DFT results

compound, system, functional, remark, ¹⁷O quadrupole coupling C_Q (eQV_zz/h) [MHz]
amorphous InGaZnO4 of low density (5.53 g/cm³), "O atom (bonded to 1 In, 1 Ga and 2 Zn; 3.14 Å from the defect) at an O vacancy holding two H (charge +2; as one H on metal and a hydroxyl; the missing O was bonded to 4 In; nearest metals In at 2.3 Å, In at 2.3 Å, In at 2.3 Å, In at 2.6 Å and Ga at 3.6 Å)", HSE06 on r²SCAN geometries, such values missed their lab check; a learned potential made the glass, -3.36